DFT results

Compound & Method & Remark & 0 K thermochemical limit for the reaction [eV] \\
\hline
dissociative electron capture by gaseous WO$_{2}$(OH)$_{2}$ to form the WO$_{2}$(OH)⁻ anion and neutral OH & CCSD(T)//ωB97X-D3(BJ) & not checked against measurements & 2.87 \\
the gas-phase ion-pair formation e⁻ + MoCl2(CO)3 → MoCl(CO)3⁺ + Cl⁻ + e⁻ & r2SCAN-D4//ωB97X-D3(BJ) & not checked against measurements; a ground state's spin is unsure & 8.06 \\